{"formula": "cubic perovskite SrSiO3", "case": "cobalt-for-strontium substitution (Co_Sr)", "xc": "r2SCAN with HSE06 band edges", "remark": "further charges may be stable", "emission width at 300 K (electron capture at charge +1) [eV]": 0.87}